## monoclinic HfPd5 (space group P2/m, monoclinic)
HSE06 results
calculated band gap: 0.00 eV

## tetragonal Hg5S4Te (space group I-4m2, tetragonal), on the lattice of Cd5S4Te
PBEsol results
remark: without LO-TO splitting
top optical phonon: 267 cm-1